DFT results

Crystal, System, Method, Remark, Result
amorphous SiO2 film surface with an areal OH density of 4.1/nm², "tetraisopropoxohafnium adsorbed on a full inhibitor layer of (dimethylamino)trimethylsilane (bound by SiMe3(NMe2) + H* → SiC3H9* + C2H7N; 2.8 per nm²), surface cell area 1.45 nm², p = 10 Pa", transition-state theory on rev-vdW-DF2//r²SCAN+rVV10, not checked against measurements; one patch of a glass that a learned potential made; the slab has a lower form; with estimated vibrations, "log10 of the equilibrium fractional coverage by the intact molecule at 250 °C, ignoring reactions -9.5"
a-Si3N4 slab terminated by NH2 (4.3 nm⁻²) and NH (4.3 nm⁻²), "MoCl5 adsorbed on a full inhibitor layer of 2,2,6,6-tetramethyl-3,5-heptanedione (enol) (bound by Hthd + NH2* → C11H19O2* + NH3; 1.7 per nm²), less one molecule per cell,, surface cell area 1.16 nm², p = 10 Pa", transition-state theory on HSE06-D3(BJ)//r²SCAN+rVV10, "not checked against measurements; its electronic state is in doubt; one patch of a glass that a learned potential made; the adsorbed precursor is ionized, so this holds only at about one per cell; the reference layer relaxed to a lower form; the slab has a lower form; with estimated vibrations", "log10 of the equilibrium fractional coverage by the intact molecule at 400 °C, ignoring reactions -5.5"
amorphous HfO2 film surface with an areal OH density of 6.7/nm², "HfCl4 adsorbed on a full inhibitor layer of iodoethane (bound by EtI → C2H5* + I*; 1.7 per nm²), less one molecule per cell,, surface cell area 1.19 nm², p = 10 Pa", transition-state theory on optB88-vdW//r²SCAN+rVV10, not checked against measurements; one patch of a glass that a learned potential made; with estimated vibrations, "log10 of the equilibrium fractional coverage by the intact molecule at 250 °C, ignoring reactions 0.0"
clean Ru(0001), "tetrakis(tert-butoxo)hafnium adsorbed on a full inhibitor layer of bis(dimethylamino)dimethylsilane (bound by SiMe2(NMe2)2 → SiC6H17N2* + ½ H2; 1.9 per nm²), less one molecule per cell,, surface cell area 1.57 nm², p = 10 Pa", transition-state theory on optB88-vdW//r²SCAN+rVV10, not checked against measurements; with estimated vibrations, "log10 of the equilibrium fractional coverage by the intact molecule at 250 °C, ignoring reactions -1.5"
clean Cu(111), "(cyclopentadienyl)tris(dimethylamido)hafnium adsorbed on a full inhibitor layer of hexanethiol (bound by HexSH → C6H13S* + ½ H2; 6.1 per nm²), less one molecule per cell,, surface cell area 1.48 nm², p = 10 Pa", transition-state theory on optB88-vdW//r²SCAN+rVV10, not checked against measurements; with estimated vibrations, "log10 of the equilibrium fractional coverage by the intact molecule at 250 °C, ignoring reactions -8.1"
"TiN (100), bare", "bis(ethylcyclopentadienyl)ruthenium adsorbed on a full inhibitor layer of acetic acid (bound by AcOH → C2H3O2* + ½ H2; 5.6 per nm²), less one molecule per cell,, surface cell area 1.78 nm², p = 10 Pa", transition-state theory on rev-vdW-DF2//r²SCAN+rVV10, not checked against measurements; its electronic state is in doubt; with estimated vibrations, "log10 of the equilibrium fractional coverage by the intact molecule at 250 °C, ignoring reactions -5.0"
clean W(110), "MoOF4 adsorbed on a full inhibitor layer of acetylacetone (enol) (bound by Hacac → C5H7O2* + ½ H2; 2.7 per nm²), surface cell area 1.48 nm², p = 10 Pa", transition-state theory on optB88-vdW//r²SCAN+rVV10, "not checked against measurements; the adsorbed precursor is ionized, so this holds only at about one per cell; with estimated vibrations", "log10 of the equilibrium fractional coverage by the intact molecule at 400 °C, ignoring reactions -4.3"
amorphous Al2O3 film surface with an areal OH density of 7.2/nm², "MoCl5 adsorbed on a full inhibitor layer of butylsilane (bound by SiH3(nBu) + H* → SiC4H11* + H2; 2.7 per nm²), less one molecule per cell,, surface cell area 1.11 nm², p = 10 Pa", transition-state theory on r²SCAN+rVV10, not checked against measurements; one patch of a glass that a learned potential made; the slab has a lower form; with estimated vibrations, "log10 of the equilibrium fractional coverage by the intact molecule at 400 °C, ignoring reactions -5.0"
clean Mo(110), "bis(tert-butylimido)bis(dimethylamido)molybdenum adsorbed on a full inhibitor layer of pyridine (bound by pyridine → C5H4N* + ½ H2; 4.6 per nm²), less one molecule per cell,, surface cell area 1.54 nm², p = 10 Pa", transition-state theory on rev-vdW-DF2//r²SCAN+rVV10, not checked against measurements; its electronic state is in doubt; with estimated vibrations, "log10 of the equilibrium fractional coverage by the intact molecule at 250 °C, ignoring reactions -9.1"